DFT results

At the DFT-r2SCAN level, a film, in (101̄1) orientation, of Ti₄Mo₃ (around 11 Å thick, {433} surface in the parent cubic setting, substitutional Nb on the outermost Ti sites) shows a near-Fermi-level density of states (DOS, window half-width ≈ 0.2 eV) of 1.405 states/eV per atom.
According to DFT-HSE06, YScCu2Ga2 in P-3m1 has a near-Fermi-level density of states (DOS, window half-width ≈ 0.2 eV) of 0.310 states/eV per atom.
According to MS-B86bl, a freestanding sheet of WReS₂Se₂ in Cm, No. 8 (1-layer) has a near-Fermi-level density of states (DOS, window half-width ≈ 0.2 eV) of 0.474 states/eV per atom.
At the WC level, the (110) face of MgLaYAg in P4mm, No. 99 (10.6 Å thick layer) shows a near-Fermi-level density of states (DOS, window half-width ≈ 0.2 eV) of 1.177 states/eV per atom.
According to vdW-DF2, tin sesquiselenide in R3̄c, No. 167 has a near-Fermi-level density of states (DOS, window half-width ≈ 0.2 eV) of 0.901 states/eV per atom.
According to r²SCAN+SOC, the (100) face of Ta₄Nb₅ in I4/mmm, No. 139 (19.7 Å thick layer) has a near-Fermi-level density of states (DOS, window half-width ≈ 0.2 eV) of 1.038 states/eV per atom.
At the DFT-PBEsol level, the (100) face of BaAg₂Bi₂ in P4/nmm, No. 129 (4.9 Å thick layer) (remark: doubtful) shows a near-Fermi-level density of states (DOS, window half-width ≈ 0.2 eV) of 0.304 states/eV per atom.
At the DFT-r2SCAN level, the (111) face of Y₆Al₂N in Fm3̄m, No. 225 (11.0 Å thick layer) shows a near-Fermi-level density of states (DOS, window half-width ≈ 0.2 eV) of 1.010 states/eV per atom.
At the DFT (LDA) level, the (111) face of Mg₆Si₂N in Fm3̄m, No. 225 (19.5 Å thick layer) shows a near-Fermi-level density of states (DOS, window half-width ≈ 0.2 eV) of 0.310 states/eV per atom.
According to rev-vdW-DF2, a film, in (101) orientation, of NiCuIn₄ (around 7 Å thick, {111} surface in the parent cubic setting, substitutional Sn on the outermost In sites) has a near-Fermi-level density of states (DOS, window half-width ≈ 0.2 eV) of 0.471 states/eV per atom.
At the DFT-HSE06 level, Mg₂LaPd₂ in I4/mmm, No. 139 shows a near-Fermi-level density of states (DOS, window half-width ≈ 0.2 eV) of 0.394 states/eV per atom.
According to r²SCAN+rVV10, the (001) surface of Ta6Mo5Co in Immm (13.5 Å film) has a near-Fermi-level density of states (DOS, window half-width ≈ 0.2 eV) of 0.771 states/eV per atom.